Computed values

CuMo2SbO8 (space group No. 15) / DFT-r2SCAN / electrons per atom (filled shells, Sb 5p) 1.4 / band centre from the valence band top (filled shells, Sb 5p) -4.79 eV / electrons per atom (filled shells, O 2p) 4.8 / band centre from the valence band top (filled shells, O 2p) -4.71 eV
NiPd3 (space group No. 221) / DFT-r2SCAN / colour CIELAB (L*) 87 / colour CIELAB (a*) 1 / colour CIELAB (b*) 6 / colour CIELAB (C*) 6
Cs3Pu3SbS8 (space group No. 166) / r²SCAN+rVV10 / states at the Fermi level per eV per atom of its element (Pu 6d) 0.035 / states at the Fermi level per eV per atom of its element (Pu 5f) 2.92 / states at the Fermi level per eV per atom of its element (Sb 5s) 0.014 / states at the Fermi level per eV per atom of its element (Sb 5p) 0.004 / states at the Fermi level per eV per atom of its element (S 3p) 0.037
Li2Tm3Ge3 (space group No. 63) / DFT-r2SCAN / nearest neighbours (Li–Ge) 2.52 Å / nearest neighbours (Tm–Ge) 2.88 Å
tetragonal TlInTe2 / r²SCAN+rVV10 shifted to the HSE06 gap / calculated onset above band gap 0.62 eV / onset of direct absorption at 10 per μm 2.08 eV / direct absorption at 589 nm 10 per μm / efficiency of an ideal solar cell 0.5 μm thick by direct absorption 15.9 %
Bi2CuRuO6 (space group No. 14) / DFT-HSE06 / calculated least direct gap 1.66 eV
Sr3CaAl8 (space group P3m1) / DFT-r2SCAN / mean Bader charge (Sr) 1.21 e / mean Bader charge (Ca) 1.29 e / mean Bader charge (Al) -0.61 e
CaAgGe2O6 (space group No. 15) / DFT-r2SCAN / elastic constant (C11) 101 GPa / elastic constant (C12) 56.4 GPa / elastic constant (C13) 39.7 GPa / elastic constant (C22) 96.1 GPa / elastic constant (C23) 53.5 GPa / elastic constant (C33) 198 GPa